Calculated properties

Within DFT-LDA, the perovskite phase of BaTiO<sub>3</sub> ((110) epitaxial film at a biaxial misfit strain of 0%, R3m phase, pseudocubic axes chosen so that a ≤ b) (remark: the same calculation in r2SCAN+rVV10 missed its lab check; the cell is polar, so this may be a frozen ferroelectric's response; r2SCAN+rVV10 missed a lab check of how strain shifts anatase's soft mode) is found to have a ratio of the soft-mode dielectric strength to the ionic permittivity along a of 0.72 and a soft-mode share of the b-axis lattice permittivity of 0.72.